Ni$_3$RhGa$_4$ in P4/mmm, #123, (103) surface plane, spin polarization neglected by DFT (PBEsol) => surface energy 1.4 J/m2
α-CuVO$_3$ in R$\bar{3}$, #148 by DFT (r2SCAN) => shear modulus 37 GPa, Young's modulus 102 GPa
CdGa$_4$P$_4$S in R3m, #160 by r²SCAN+rVV10 => net moment 0.0 μB/atom
α-zinc orthovanadate, temperature: 300, mass of: Zn, mass: 24.3 by Boltzmann equation in r²SCAN, with Zn's mass set to 24.3 => mean lattice thermal conductivity at 300 K by the Boltzmann equation in r2SCAN, with one element's mass changed 4.43 W/(m K), lattice thermal conductivity in its best direction at 300 K by the Boltzmann equation in r2SCAN, with one element's mass changed 5.40 W/(m K), lattice thermal conductivity in its worst direction at 300 K by the Boltzmann equation in r2SCAN, with one element's mass changed 3.93 W/(m K), ratio of the best direction's lattice thermal conductivity to the worst's at 300 K by the Boltzmann equation in r2SCAN, with one element's mass changed 1.37, mean lattice thermal conductivity with one isotope of each element at 300 K by the Boltzmann equation in r2SCAN, with one element's mass changed 4.44 W/(m K), mean width of the phonons, as a share of their frequency, at 300 K by the Boltzmann equation in r2SCAN, with one element's mass changed 3.38 %
Sc$_2$OSe$_2$ in C2/m, #12 by Boltzmann equation in r²SCAN => share of the lattice thermal conductivity that is tunnelling between modes at 300 K by the Boltzmann equation in r2SCAN 3.15 %, ratio of the best direction's lattice thermal conductivity to the worst's at 300 K by the Boltzmann equation in r2SCAN 2.50, lattice thermal conductivity in r2SCAN at 300 K in the worst direction 4.29 W/(m K), mean width of the phonons, as a share of their frequency, at 300 K by the Boltzmann equation in r2SCAN 1.43 %, mean lattice thermal conductivity at 300 K by the Boltzmann equation in r2SCAN 7.16 W/(m K)
Li2TiV2O6 in C2/m by r²SCAN+U => net moment 0.0 μB/atom
Ga$_2$GeTe in I$\bar{4}$2d, #122 by r²SCAN+rVV10 => change of the mean refractive index with pressure -37.07 10⁻³ per GPa, largest stress-optic coefficient 24.94 per TPa, largest acousto-optic figure of merit for longitudinal sound 88.52 10⁻¹⁵ s³/kg, largest Brillouin figure n⁷p²/ρv 2077 10⁻⁹ m² s/kg
SrCu3As2 in C2/m, (001) surface by DFT (r2SCAN) => surface energy 0.7 J/m2
double perovskite Ca$_2$MgIrO$_6$ by DFT (r2SCAN) => energy of formation -2.3 eV/atom
ScIrGe in Pnma, #62, (201) surface plane by DFT (r2SCAN) => work function 4.0 eV
alpha-copper metavanadate by Boltzmann equation in r²SCAN+U+rVV10 (remark: without scattering by spins) => lattice thermal conductivity in r2SCAN+U with dispersion forces at 300 K in the worst direction 3.33 W/(m K), ratio of the lattice thermal conductivity in r2SCAN+U with dispersion forces at 300 K in the best direction to that in the worst 2.33, mean lattice thermal conductivity in r2SCAN+U with dispersion forces at 300 K 5.62 W/(m K)
Nb6InC4 in Cmcm by DFT (r2SCAN) => plasma energy in r2SCAN 3.00 eV, resistivity at 300 K of a square wire 8 nm wide in r2SCAN 60.8 μΩ cm, phonon-limited resistivity at 77 K by Ziman's formula in r2SCAN 6.19 μΩ cm, Drude lifetime of the electrons at 300 K in r2SCAN 10.1 fs, rise of the phonon-limited resistivity with temperature at 300 K 0.413 % per K, ratio of the highest to the lowest resistivity by direction in r2SCAN 1.72
Cr2F5 in C2/c by DFT (r2SCAN) => bulk modulus 48 GPa
AgZn$_2$InTe$_4$ in I$\bar{4}$2m, #121 by HSE06 with independent particles => electronic permittivity by independent particles on HSE06's bands 7.56, absorption coefficient at 248 nm on HSE06's bands 97.34 per μm
ordered Ta$_{0.75}$Nb$_{0.25}$C in Cmmm, #65 by phonons alone in r²SCAN, at 300 K => mean free path of electrons at 300 K in r2SCAN 3.6 nm
CoIn$_2$Si$_2$ in C2/m, #12 by DFT (r2SCAN) => energy of formation 0.1 eV/atom